DFT (PBEsol) gives LaCo2Ga5 (space group Immm, orthorhombic) an elastic Debye temperature of 328.8 K. MACE-MPA-0 (machine-learned potential) predicts that Sc2SiGeO7 (space group Cm) has a volume of 12.3 Å³ per atom.